DFT results

Compound, Symmetry, Case, Functional, Result
HfZr3S8, P-3m1, "sheet, 2 layers", HSE06@PBE, CBM depth below vacuum 4.92 eV
SbVO4 (100) surface, I-4m2, 3.9 Å film, LDA+U, calculated Eg 2.77 eV
Ga2AlAs2Sb, P3m1, "neutral interstitial aluminum, 24-atom cell", PBE, maximum atomic displacement in the host lattice 2.514 angstrom
Zn2SnGeN4, Pc, -, PBE, unit-cell edge length a 5.399 angstrom; length of lattice vector b 6.670 angstrom; unit-cell edge length c 5.699 angstrom; mass per unit volume 6.118 g cm⁻³; mean nearest-neighbour (NN) spacing 1.969 angstrom; lattice angle β of the conventional cell 90.06 deg